Simulation summary

Q: What does PBEsol on HSE06 geometries give for Sn on Si's site next to interstitial N in diamond cubic Si [Fd-3m] (charge 0, spin 1/2, about Cs symmetry, nucleus: Si with 1 N at 1.73 Å and 3 Si at 2.29 to 2.65 Å, with the most spin) (remark: sensitive to the k-mesh)?
A: The ∫(ρ↑ − ρ↓) dV over the atom's Voronoi cell is 0.236 electrons.

Task: estimate the DD-PBE0 on HSE06 geometries result for a complex of the H interstitial and the H interstitial in monoclinic HfO2 [P21/c] (charge +1, spin 1/2, about C1 symmetry, nucleus: Hf with 7 O at 2.10 to 2.23 Å and 1 H at 2.37 Å, with the most spin) (remark: this charge is never the stable one).
Answer: ∫(ρ↑ − ρ↓) dV over the atom's Voronoi cell 0.296 electrons

Task: estimate the r2SCAN on HSE06 geometries result for N on C's site next to a vacancy of C in 3C-SiC [F-43m] (3C polytype, charge 0, spin 1/2, about Cs symmetry, nucleus: C with 4 Si at 1.87 to 1.90 Å, 1.87 Å from the atom with the most spin, mean of 2 alike).
Answer: ∫(ρ↑ − ρ↓) dV over the atom's Voronoi cell 0.057 electrons

Task: estimate the r2SCAN on HSE06 geometries result for the N interstitial in alpha-quartz O2Si [P3221] (charge 0, spin 1/2, about C1 symmetry, nucleus: Si with 3 O at 1.60 Å and 1 N at 1.74 Å, 2.56 Å from the atom with the most spin).
Answer: ∫(ρ↑ − ρ↓) dV over the atom's Voronoi cell 0.008 electrons

Q: What does DD-PBE0 on HSE06 geometries give for As replacing N in beta-N4Si3 [P63/m] (charge -1, spin 1/2, on the N site with 3 Si at a mean 1.74 Å, about C1 symmetry, nucleus: Si with 4 N at 1.72 to 1.80 Å and 1 Si at 2.44 Å, 2.44 Å from the atom with the most spin) (remark: this charge is never the stable one)?
A: The ∫(ρ↑ − ρ↓) dV over the atom's Voronoi cell is 0.177 electrons.